Simulation summary

r2SCAN gives Y4PtInGe4 [C2/m] a Pt–Ge nearest-neighbor distance of 2.49 Å, a smallest germanium–germanium separation d_min of 2.58 Å, an In–Ge nearest-neighbor distance of 2.85 Å and an Y–Ge nearest-neighbor distance of 2.96 Å.
r2SCAN+U predicts that Li2Ni(PO4)F [Pnma, orthorhombic] has a magnetic moment per atom of 0.00 μ_B/atom.